First-principles data

benzene adsorbed on hydroxylated monoclinic ZrO2(-111), with 4.5 bridging OH per nm², coverage 0.75 per nm², intact by r2SCAN+rVV10 => closest bonding distance of adsorbate C to surface Zr 3.05 Å